Calculated properties

- the gas-phase ion-pair formation e⁻ + SnH3(NiPr2) → SnH3⁻ + NiPr2⁺ (rearranged) + e⁻: PBE0-D3(BJ)//ωB97X-D3(BJ) (remark: not checked against measurements) thermochemical threshold at 0 K 5.17 eV
- gas-phase ion-pair formation e⁻ + Hf(NMe2)3(NSi2H6) → Hf(NMe2)3⁺ + NSi2H6⁻ + e⁻: PBE0-D3(BJ)//ωB97X-D3(BJ) (remark: not checked against measurements) thermochemical threshold at 0 K 7.39 eV